Simulation summary

We ran SCAN+rVV10 on CrAgTeF<sub>2</sub> (space group P4/mmm) (two-up, one-down spin sequence) (remark: doubtful) and found that its relative energy (ferromagnetic start = 0) is 70.65 meV per Cr atom.
When MnCu<sub>2</sub>Cl<sub>4</sub> (space group I-4) is calculated with PET-OMat-S (machine-learned potential) (remark: without LO-TO splitting), the highest phonon wavenumber at q = 0 (without LO–TO splitting) is 268 cm-1.
When La2Mn2CGe2 (space group C2/m) is calculated with TM (remark: doubtful: it includes the strain energy of another functional's geometry), the ΔH<sub>f</sub> is -0.54 eV per atom.
We ran DFT-PBEsol on MnTl<sub>2</sub>F<sub>4</sub> (space group I4/mmm) and found that its softest optical mode frequency at q = 0 (negative if unstable) is 25.93 cm-1.
When Ga2InPAs2 (space group Imm2) is calculated with DFT-PBEsol, the volume per atom is 23.5 Å^3/atom.
When Bi<sub>4</sub>Ca<sub>4</sub>O<sub>8</sub>IBr<sub>3</sub> (space group Cm) (ε<sub>biax</sub> = -1.5% in the (010) plane, all other strains zero) is calculated with DFT-PBEsol, the theoretical band gap is 2.99 eV.
When MnP-type rhodium germanide (+0.75% [010]/[001] shear strain) is calculated with DFT (LDA), the electronic density of states near the Fermi level (within about 0.2 eV) is 0.482 states/eV per atom.
We ran DFT-HSE06 on CoNiV2Sb4 (space group P-3m1) (+1.5% biaxial strain in the (0001) plane) (remark: doubtful: the average over energy may be far from the value at the Fermi level itself, and can even change the other way) and found that its electronic density of states near the Fermi level (within about 0.2 eV) is 0.430 states/eV per atom.
When cesium nickel bromide (CsNiBr<sub>3</sub>) (space group P6<sub>3</sub>/mmc) is calculated with WC, the highest spin magnetic moment among all atomic sites is 1.376 μ_B.
When ordered ZnSe₀.₂₅S₀.₂₅Te₀.₅ (space group No. 42) is calculated with PET-OMat-S (machine-learned potential), the volume per atom is 25.6 Å^3/atom.
We ran DFT-PBEsol on Hg2Mn2SeTe3 (space group P3m1) (on the lattice of Hg2Zn2SeTe3) and found that its net spin moment is 1.23 μB per atom.
We ran PET-OMat-S (machine-learned potential) on Au5In (space group R32) and found that its volume per atom is 18.6 Å^3/atom.